DFT results

HSE06 hybrid DFT run on GeSiC2 in Ama2, (100) surface, 13.2 Å film finished: N(E) within ~0.2 eV of EF = 0.168 states/eV per atom
DFT (PBEsol) run on Sc2InN (scandium indium nitride) in P6_3/mmc, (10-10) facet, 5.6 Å film finished: N(E) within ~0.2 eV of EF = 0.909 states/eV per atom
r²SCAN+SOC run on TaRh2Zn intermetallic in I4/mmm, (100) facet, 6.1 Å film finished: N(E) within ~0.2 eV of EF = 0.966 states/eV per atom
DFT (PBEsol) run on ErPdAsP in P4/nmm, (100) facet, 5.8 Å film finished: N(E) within ~0.2 eV of EF = 1.918 states/eV per atom, spin polarisation near the Fermi level = -73.14 %, largest local spin magnetic moment μ_spin = 2.540 Bohr magnetons